DFT results

3C-SiC [F-43m], +1.6% uniaxial strain along [110]; DFT-LDA; hole mass (harmonic mean over directions) 0.501 m_e; energy relative to the unstrained cell 3.653 meV/atom; uniaxial stress, positive in tension 7.198 GPa; vs experiment: unstrained SiC (3C, F-43m): hole mass 0.45 m_e